- GaN/AlN heterostructure, (101̄0) orientation, at the in-plane lattice constant of Al₀.₆₈₇₅Ga₀.₃₁₂₅N: HSE06 with spin–orbit coupling conduction-band offset (AlN minus GaN) 1.21 eV, computed bandgap of GaN 3.41 eV, computed bandgap of AlN 5.55 eV [observed: the interface of AlN with GaN: conduction band offset 1.75 eV (in size, approximate value)]
- ZnₓCd₁₋ₓSe (x = 0.25)/CdₓMg₁₋ₓSe (x = 0.25) heterostructure, (001) orientation, at the in-plane lattice constant of Zn₀.₂₅Cd₀.₇₅Se: HSE06 with spin–orbit coupling conduction-band offset (Cd₀.₂₅Mg₀.₇₅Se minus Zn₀.₂₅Cd₀.₇₅Se) 0.762 eV, valence-band offset (Zn₀.₂₅Cd₀.₇₅Se minus Cd₀.₂₅Mg₀.₇₅Se) 0.552 eV, computed bandgap of Zn₀.₂₅Cd₀.₇₅Se 1.54 eV, computed bandgap of Cd₀.₂₅Mg₀.₇₅Se 2.85 eV
- AlₓGa₁₋ₓN (x = 0.1875)/AlₓGa₁₋ₓN (x = 0.3125) heterostructure, (0001) orientation, at the in-plane lattice constant of Al₀.₁₈₇₅Ga₀.₈₁₂₅N: HSE06 with spin–orbit coupling conduction-band offset (Al₀.₃₁₂₅Ga₀.₆₈₇₅N minus Al₀.₁₈₇₅Ga₀.₈₁₂₅N) 0.132 eV, computed bandgap of Al₀.₁₈₇₅Ga₀.₈₁₂₅N 3.60 eV, computed bandgap of Al₀.₃₁₂₅Ga₀.₆₈₇₅N 3.85 eV
- GaN/InₓAl₁₋ₓN (x = 0.0625) heterostructure, (0001) orientation, at the in-plane lattice constant of GaN: HSE06 with spin–orbit coupling conduction-band offset (In₀.₀₆₂₅Al₀.₉₃₇₅N minus GaN) 0.978 eV, computed bandgap of GaN 3.22 eV, computed bandgap of In₀.₀₆₂₅Al₀.₉₃₇₅N 4.72 eV
- InₓGa₁₋ₓAs (x = 0.375)/In₀.₅Al₀.₅As₀.₀₆₂₅P₀.₉₃₇₅ heterostructure, (001) orientation, at the in-plane lattice constant of In₀.₃₇₅Ga₀.₆₂₅As: HSE06 with spin–orbit coupling conduction-band offset (In₀.₅Al₀.₅As₀.₀₆₂₅P₀.₉₃₇₅ minus In₀.₃₇₅Ga₀.₆₂₅As) 0.581 eV, valence-band offset (In₀.₃₇₅Ga₀.₆₂₅As minus In₀.₅Al₀.₅As₀.₀₆₂₅P₀.₉₃₇₅) 0.607 eV, computed bandgap of In₀.₃₇₅Ga₀.₆₂₅As 0.743 eV, computed bandgap of In₀.₅Al₀.₅As₀.₀₆₂₅P₀.₉₃₇₅ 1.93 eV
- SrₓPb₁₋ₓTiO₃ (x = 0.5)/Sr₀.₅Pb₀.₅Sn₀.₅Ti₀.₅O₃ heterostructure, (001) orientation, at the in-plane lattice constant of Sr₀.₅Pb₀.₅Sn₀.₅Ti₀.₅O₃: a dielectric-dependent hybrid with spin–orbit coupling (remark: this method failed a lab check: barrier for electrons) conduction-band offset (Sr₀.₅Pb₀.₅Sn₀.₅Ti₀.₅O₃ minus Sr₀.₅Pb₀.₅TiO₃) 0.935 eV
- InAs/In₀.₂₅Al₀.₇₅As₀.₃₇₅Sb₀.₆₂₅ heterostructure, (001) orientation, at the in-plane lattice constant of In₀.₇₅Al₀.₂₅As: HSE06 with spin–orbit coupling conduction-band offset (In₀.₂₅Al₀.₇₅As₀.₃₇₅Sb₀.₆₂₅ minus InAs) 1.29 eV, valence-band offset (InAs minus In₀.₂₅Al₀.₇₅As₀.₃₇₅Sb₀.₆₂₅) -0.156 eV, computed bandgap of InAs 0.316 eV, computed bandgap of In₀.₂₅Al₀.₇₅As₀.₃₇₅Sb₀.₆₂₅ 1.45 eV
- GaN/In₀.₁₂₅Al₀.₁₈₇₅Ga₀.₆₈₇₅N heterostructure, (101̄0) orientation, at the in-plane lattice constant of GaN: HSE06 with spin–orbit coupling conduction-band offset (In₀.₁₂₅Al₀.₁₈₇₅Ga₀.₆₈₇₅N minus GaN) -0.127 eV, computed bandgap of GaN 3.22 eV, computed bandgap of In₀.₁₂₅Al₀.₁₈₇₅Ga₀.₆₈₇₅N 3.02 eV
- ZnₓCd₁₋ₓSe (x = 0.375)/Zn₀.₂₅Cd₀.₁₈₇₅Mg₀.₅₆₂₅Se heterostructure, (001) orientation, at the in-plane lattice constant of InP: HSE06 with spin–orbit coupling conduction-band offset (Zn₀.₂₅Cd₀.₁₈₇₅Mg₀.₅₆₂₅Se minus Zn₀.₃₇₅Cd₀.₆₂₅Se) 0.618 eV, valence-band offset (Zn₀.₃₇₅Cd₀.₆₂₅Se minus Zn₀.₂₅Cd₀.₁₈₇₅Mg₀.₅₆₂₅Se) 0.462 eV, computed bandgap of Zn₀.₃₇₅Cd₀.₆₂₅Se 1.62 eV, computed bandgap of Zn₀.₂₅Cd₀.₁₈₇₅Mg₀.₅₆₂₅Se 2.70 eV
- CdTe/ZnₓMg₁₋ₓTe (x = 0.4375) heterostructure, (110) orientation, at the in-plane lattice constant of CdTe: HSE06 with spin–orbit coupling conduction-band offset (Zn₀.₄₃₇₅Mg₀.₅₆₂₅Te minus CdTe) 0.500 eV, valence-band offset (CdTe minus Zn₀.₄₃₇₅Mg₀.₅₆₂₅Te) 0.250 eV, computed bandgap of CdTe 1.27 eV, computed bandgap of Zn₀.₄₃₇₅Mg₀.₅₆₂₅Te 2.02 eV
- In0.75Ga0.25As0.6875P0.3125/In0.375Al0.625As on InP(001): HSE06 with spin–orbit coupling conduction-band offset (In₀.₃₇₅Al₀.₆₂₅As minus In₀.₇₅Ga₀.₂₅As₀.₆₈₇₅P₀.₃₁₂₅) 0.668 eV, valence-band offset (In₀.₇₅Ga₀.₂₅As₀.₆₈₇₅P₀.₃₁₂₅ minus In₀.₃₇₅Al₀.₆₂₅As) 0.186 eV, computed bandgap of In₀.₇₅Ga₀.₂₅As₀.₆₈₇₅P₀.₃₁₂₅ 0.756 eV, computed bandgap of In₀.₃₇₅Al₀.₆₂₅As 1.61 eV
- InAs/In₀.₁₈₇₅Al₀.₅₆₂₅Ga₀.₂₅As₀.₂₅Sb₀.₇₅ heterostructure, (001) orientation, at the in-plane lattice constant of InP: HSE06 with spin–orbit coupling conduction-band offset (In₀.₁₈₇₅Al₀.₅₆₂₅Ga₀.₂₅As₀.₂₅Sb₀.₇₅ minus InAs) 1.13 eV, valence-band offset (InAs minus In₀.₁₈₇₅Al₀.₅₆₂₅Ga₀.₂₅As₀.₂₅Sb₀.₇₅) -0.341 eV, computed bandgap of InAs 0.319 eV, computed bandgap of In₀.₁₈₇₅Al₀.₅₆₂₅Ga₀.₂₅As₀.₂₅Sb₀.₇₅ 1.11 eV
- NaSbO₃/BiGaO₃ heterostructure, (001) orientation, at the in-plane lattice constant of LaAl₀.₅Ga₀.₅O₃: a dielectric-dependent hybrid with spin–orbit coupling (remark: this method failed a lab check: barrier for electrons) conduction-band offset (BiGaO₃ minus NaSbO₃) 1.52 eV
- In₀.₀₆₂₅Ga₀.₉₃₇₅As₀.₆₈₇₅P₀.₃₁₂₅/InₓAl₁₋ₓP (x = 0.0625) heterostructure, (001) orientation, at the in-plane lattice constant of GaAs: HSE06 with spin–orbit coupling conduction-band offset (In₀.₀₆₂₅Al₀.₉₃₇₅P minus In₀.₀₆₂₅Ga₀.₉₃₇₅As₀.₆₈₇₅P₀.₃₁₂₅) -0.323 eV, valence-band offset (In₀.₀₆₂₅Ga₀.₉₃₇₅As₀.₆₈₇₅P₀.₃₁₂₅ minus In₀.₀₆₂₅Al₀.₉₃₇₅P) 0.768 eV, computed bandgap of In₀.₀₆₂₅Ga₀.₉₃₇₅As₀.₆₈₇₅P₀.₃₁₂₅ 1.47 eV, computed bandgap of In₀.₀₆₂₅Al₀.₉₃₇₅P 1.92 eV
- MgₓZn₁₋ₓO (x = 0.125)/CdₓZn₁₋ₓO (x = 0.1875) heterostructure, (0001) orientation, at the in-plane lattice constant of Cd₀.₂₅Zn₀.₇₅O: HSE06 with spin–orbit coupling conduction-band offset (Cd₀.₁₈₇₅Zn₀.₈₁₂₅O minus Mg₀.₁₂₅Zn₀.₈₇₅O) -0.553 eV, computed bandgap of Mg₀.₁₂₅Zn₀.₈₇₅O 2.75 eV, computed bandgap of Cd₀.₁₈₇₅Zn₀.₈₁₂₅O 1.97 eV
- NaNbₓSb₁₋ₓO₃ (x = 0.75)/BaTiO₃ heterostructure, (001) orientation, at the in-plane lattice constant of SrTiO₃: a dielectric-dependent hybrid with spin–orbit coupling (remark: this method failed a lab check: barrier for electrons) conduction-band offset (BaTiO₃ minus NaNb₀.₇₅Sb₀.₂₅O₃) 0.0758 eV
- CdTe/Zn0.3125Cd0.5625Mg0.125Te on CdTe(110): HSE06 with spin–orbit coupling conduction-band offset (Zn₀.₃₁₂₅Cd₀.₅₆₂₅Mg₀.₁₂₅Te minus CdTe) 0.0744 eV, valence-band offset (CdTe minus Zn₀.₃₁₂₅Cd₀.₅₆₂₅Mg₀.₁₂₅Te) 0.0274 eV, computed bandgap of CdTe 1.27 eV, computed bandgap of Zn₀.₃₁₂₅Cd₀.₅₆₂₅Mg₀.₁₂₅Te 1.37 eV
- β-Al₀.₂₅In₀.₂₅Ga₁.₅O₃/β-AlInₓGa₁₋ₓO₃ (x = 0.25) heterostructure, (001) orientation, at the in-plane lattice constant of β-Ga₂O₃: a dielectric-dependent hybrid with spin–orbit coupling conduction-band offset (β-AlIn₀.₂₅Ga₀.₇₅O₃ minus β-Al₀.₂₅In₀.₂₅Ga₁.₅O₃) 0.536 eV, computed bandgap of β-Al₀.₂₅In₀.₂₅Ga₁.₅O₃ 5.04 eV, computed bandgap of β-AlIn₀.₂₅Ga₀.₇₅O₃ 5.71 eV
- Ge₁₋ₓSnₓ (x = 0.09375)/Ge heterostructure, (001) orientation, at the in-plane lattice constant of Ge: HSE06 with spin–orbit coupling conduction-band offset (Ge minus Ge₀.₉₀₆₂₅Sn₀.₀₉₃₇₅) 0.0599 eV, valence-band offset (Ge₀.₉₀₆₂₅Sn₀.₀₉₃₇₅ minus Ge) 0.197 eV, computed bandgap of Ge₀.₉₀₆₂₅Sn₀.₀₉₃₇₅ 0.459 eV, computed bandgap of Ge 0.716 eV
- GaAs₁₋ₓSbₓ (x = 0.5)/InₓAl₁₋ₓAs (x = 0.125) heterostructure, (001) orientation, at the in-plane lattice constant of In₀.₀₆₂₅Ga₀.₉₃₇₅As: HSE06 with spin–orbit coupling conduction-band offset (In₀.₁₂₅Al₀.₈₇₅As minus GaAs₀.₅Sb₀.₅) -0.0356 eV, valence-band offset (GaAs₀.₅Sb₀.₅ minus In₀.₁₂₅Al₀.₈₇₅As) 1.08 eV, computed bandgap of GaAs₀.₅Sb₀.₅ 0.861 eV, computed bandgap of In₀.₁₂₅Al₀.₈₇₅As 1.91 eV
- Si/Ge0.9375Sn0.0625 on Si0.835Ge0.165(110): HSE06 with spin–orbit coupling (remark: a layer has next to no gap) conduction-band offset (Ge₀.₉₃₇₅Sn₀.₀₆₂₅ minus Si) 0.0740 eV, valence-band offset (Si minus Ge₀.₉₃₇₅Sn₀.₀₆₂₅) -1.13 eV, computed bandgap of Si 1.08 eV, computed bandgap of Ge₀.₉₃₇₅Sn₀.₀₆₂₅ 0.0255 eV
- CdSe/CdS on ZnTe(001): HSE06 with spin–orbit coupling conduction-band offset (CdS minus CdSe) 0.146 eV, valence-band offset (CdSe minus CdS) 0.386 eV, computed bandgap of CdSe 1.38 eV, computed bandgap of CdS 1.91 eV
- InₓAl₁₋ₓAs (x = 0.625)/GaAs₁₋ₓSbₓ (x = 0.75) heterostructure, (001) orientation, at the in-plane lattice constant of InP: HSE06 with spin–orbit coupling conduction-band offset (GaAs₀.₂₅Sb₀.₇₅ minus In₀.₆₂₅Al₀.₃₇₅As) 0.274 eV, valence-band offset (In₀.₆₂₅Al₀.₃₇₅As minus GaAs₀.₂₅Sb₀.₇₅) -0.789 eV, computed bandgap of In₀.₆₂₅Al₀.₃₇₅As 1.15 eV, computed bandgap of GaAs₀.₂₅Sb₀.₇₅ 0.634 eV
- ZnₓCd₁₋ₓSe (x = 0.25)/Zn₀.₃₁₂₅Cd₀.₁₈₇₅Mg₀.₅Se₀.₇₅Te₀.₂₅ heterostructure, (001) orientation, at the in-plane lattice constant of Zn₀.₂₅Cd₀.₇₅Se: HSE06 with spin–orbit coupling conduction-band offset (Zn₀.₃₁₂₅Cd₀.₁₈₇₅Mg₀.₅Se₀.₇₅Te₀.₂₅ minus Zn₀.₂₅Cd₀.₇₅Se) 0.744 eV, valence-band offset (Zn₀.₂₅Cd₀.₇₅Se minus Zn₀.₃₁₂₅Cd₀.₁₈₇₅Mg₀.₅Se₀.₇₅Te₀.₂₅) -0.0124 eV, computed bandgap of Zn₀.₂₅Cd₀.₇₅Se 1.54 eV, computed bandgap of Zn₀.₃₁₂₅Cd₀.₁₈₇₅Mg₀.₅Se₀.₇₅Te₀.₂₅ 2.27 eV
- InₓGa₁₋ₓP (x = 0.4375)/ZnS₁₋ₓTeₓ (x = 0.75) heterostructure, (110) orientation, at the in-plane lattice constant of GaAs₀.₇₅Sb₀.₂₅: HSE06 with spin–orbit coupling (remark: this method failed a lab check: barrier for electrons) conduction-band offset (ZnS₀.₂₅Te₀.₇₅ minus In₀.₄₃₇₅Ga₀.₅₆₂₅P) 0.591 eV
- β-Ga₂O₃/β-(AlₓGa₁₋ₓ)₂O₃ (x = 0.75) heterostructure, (2̄01) orientation, at the in-plane lattice constant of β-Al₀.₅Ga₁.₅O₃: a dielectric-dependent hybrid with spin–orbit coupling conduction-band offset (β-Al₁.₅Ga₀.₅O₃ minus β-Ga₂O₃) 1.24 eV, computed bandgap of β-Ga₂O₃ 5.16 eV, computed bandgap of β-Al₁.₅Ga₀.₅O₃ 6.79 eV
- β-(InₓGa₁₋ₓ)₂O₃ (x = 0.125)/β-(AlₓGa₁₋ₓ)₂O₃ (x = 0.75) heterostructure, (010) orientation, at the in-plane lattice constant of β-Al₀.₂₅Ga₁.₇₅O₃: a dielectric-dependent hybrid with spin–orbit coupling conduction-band offset (β-Al₁.₅Ga₀.₅O₃ minus β-In₀.₂₅Ga₁.₇₅O₃) 1.72 eV, computed bandgap of β-In₀.₂₅Ga₁.₇₅O₃ 4.88 eV, computed bandgap of β-Al₁.₅Ga₀.₅O₃ 6.71 eV
- AlₓGa₁₋ₓN (x = 0.125)/AlₓGa₁₋ₓN (x = 0.6875) heterostructure, (101̄0) orientation, at the in-plane lattice constant of GaN: HSE06 with spin–orbit coupling conduction-band offset (Al₀.₆₈₇₅Ga₀.₃₁₂₅N minus Al₀.₁₂₅Ga₀.₈₇₅N) 0.570 eV, computed bandgap of Al₀.₁₂₅Ga₀.₈₇₅N 3.42 eV, computed bandgap of Al₀.₆₈₇₅Ga₀.₃₁₂₅N 4.28 eV
- InₓGa₁₋ₓAs (x = 0.3125)/AlAs₁₋ₓSbₓ (x = 0.5625) heterostructure, (001) orientation, at the in-plane lattice constant of In₀.₃₇₅Al₀.₆₂₅As: HSE06 with spin–orbit coupling conduction-band offset (AlAs₀.₄₃₇₅Sb₀.₅₆₂₅ minus In₀.₃₁₂₅Ga₀.₆₈₇₅As) 0.739 eV, valence-band offset (In₀.₃₁₂₅Ga₀.₆₈₇₅As minus AlAs₀.₄₃₇₅Sb₀.₅₆₂₅) -0.0888 eV, computed bandgap of In₀.₃₁₂₅Ga₀.₆₈₇₅As 0.719 eV, computed bandgap of AlAs₀.₄₃₇₅Sb₀.₅₆₂₅ 1.37 eV
- Ge/Si on Si0.5Ge0.5(110): HSE06 with spin–orbit coupling conduction-band offset (Si minus Ge) -0.392 eV, valence-band offset (Ge minus Si) 0.819 eV, computed bandgap of Ge 0.548 eV, computed bandgap of Si 0.975 eV [observed: the interface of Si with Ge: conduction band offset 0.16 eV (in size, electron affinity difference from n-n heterojunction barriers, thermal activation energy), valence band offset 0.228 eV (in size, 298 K, n-Ge on p-Si heterojunction, capacitance-voltage)]
- In₀.₅₆₂₅Al₀.₁₂₅Ga₀.₃₁₂₅As/InₓAl₁₋ₓAs (x = 0.5625) heterostructure, (001) orientation, at the in-plane lattice constant of InP: HSE06 with spin–orbit coupling conduction-band offset (In₀.₅₆₂₅Al₀.₄₃₇₅As minus In₀.₅₆₂₅Al₀.₁₂₅Ga₀.₃₁₂₅As) 0.352 eV, valence-band offset (In₀.₅₆₂₅Al₀.₁₂₅Ga₀.₃₁₂₅As minus In₀.₅₆₂₅Al₀.₄₃₇₅As) 0.171 eV, computed bandgap of In₀.₅₆₂₅Al₀.₁₂₅Ga₀.₃₁₂₅As 0.771 eV, computed bandgap of In₀.₅₆₂₅Al₀.₄₃₇₅As 1.29 eV
- Al₀.₁₂₅Ga₀.₈₇₅As₀.₅₆₂₅Sb₀.₄₃₇₅/InₓGa₁₋ₓAs (x = 0.875) heterostructure, (001) orientation, at the in-plane lattice constant of InP: HSE06 with spin–orbit coupling conduction-band offset (In₀.₈₇₅Ga₀.₁₂₅As minus Al₀.₁₂₅Ga₀.₈₇₅As₀.₅₆₂₅Sb₀.₄₃₇₅) -0.663 eV, valence-band offset (Al₀.₁₂₅Ga₀.₈₇₅As₀.₅₆₂₅Sb₀.₄₃₇₅ minus In₀.₈₇₅Ga₀.₁₂₅As) 0.189 eV, computed bandgap of Al₀.₁₂₅Ga₀.₈₇₅As₀.₅₆₂₅Sb₀.₄₃₇₅ 0.843 eV, computed bandgap of In₀.₈₇₅Ga₀.₁₂₅As 0.369 eV